ErOI [P4/nmm, tetragonal] | r²SCAN+rVV10 | mean atomic volume 23 Å3/atom
Cs2Mo2O7 [Cc] | r²SCAN+U | elastic shear modulus 10 GPa | modulus of elasticity 23 GPa
HfH3 [P63/mmc] | r²SCAN | mean atomic volume 7 Å3/atom
Dy3O4F [R-3m, rhombohedral], temperature: 300 | Boltzmann equation in r²SCAN | r2SCAN direction-averaged lattice thermal conductivity κ_L at 300 K 3.6 W/(m K) | smallest eigenvalue of the κ_L tensor at 300 K (r2SCAN-BTE) 2.77 W/(m K) | r2SCAN Boltzmann-transport lattice thermal conductivity anisotropy (highest/lowest direction) at 300 K 1.45 | average frequency-normalised phonon broadening at 300 K at the r2SCAN level 3.2 % | proportion of κ_L due to wave-like phonon tunnelling at 300 K (Boltzmann equation, r2SCAN) 12.96 %
NbMn3O8 [P2, monoclinic] | r²SCAN+U (remark: the magnetic order is undecided) | site magnetic moment (max.) 3.28 μB | μ_0M_s 0.97 T | magnitude of the spin polarisation of the Fermi-level density of states 100 % | energy of the lowest non-ferromagnetic order relative to the ferromagnetic state 5 meV per magnetic atom
CdZnSb2 [P21/c], temperature: 300 | Boltzmann equation in PBEsol | PBEsol-BTE ⟨κ_lat⟩ at 300 K 0.84 W/(m K) | lattice thermal conductivity along the least conductive direction at 300 K (BTE, PBEsol) 0.76 W/(m K) | max/min anisotropy ratio of κ_lat at 300 K from Boltzmann transport calculations using the PBEsol functional 1.27 | average phonon linewidth-to-frequency ratio at 300 K from the Boltzmann transport equation with PBEsol 5.83 % | interband tunnelling share of κ_lat at 300 K (Boltzmann equation, PBEsol functional) 19.03 %
Cu8Nd7O16 [I4/mmm, tetragonal] | r²SCAN | formation energy -2.2 eV atom⁻¹
calcium-ferrite-type Ga2CaO4 [Pnma, orthorhombic] | PBE0 | calculated E_g 5.8 eV
Zr2CS MAX phase [P63/mmc] | PBEsol | elastic shear modulus 123 GPa | modulus of elasticity 301 GPa
Sn2HgMgAs4 [I-4, tetragonal] | r²SCAN+rVV10 | elastic shear modulus 25 GPa | modulus of elasticity 64 GPa
Pd3BiTe2 [P6_3/mmc, hexagonal], wavelength: 1000, thickness: 10 | r²SCAN | minimum principal-axis plasma energy ħω_p,min 5.01 eV | E_p,mid/E_p,max of the three principal plasma energies 1 | reflectance at 1000 nm 82 % | localized surface plasmon resonance quality factor −ε_1/ε_2 at 1000 nm 1.31 | CIE L* 84 | a* 2
HfRb2O3 [Cmc2_1, orthorhombic] | r²SCAN0 | formation energy -2.6 eV atom⁻¹
As2TeO8 [P4_1, tetragonal] | r²SCAN+rVV10 | mean atomic volume 12 Å3/atom
CsSbTeO6 [Imma, orthorhombic], temperature: 300, bands: hse06, carriers: electrons, doping: 19 | perturbation theory (r²SCAN) | high-frequency dielectric constant used as input to AMSET 3.6
GaMgBaNaSe2S2 [P-4, tetragonal] | r²SCAN | mean atomic volume 26 Å3/atom
NdNOF4 [P2_1/m, monoclinic] | BSE on r²SCAN | N K-edge XLD 25.94 Mb | BSE depth of the lowest-energy N K-edge XAS peak below the CBM 6.9 eV